Hf4CN [#65] by SevenNet-0 (machine-learned potential) → formation energy from the elements -1.00 eV/atom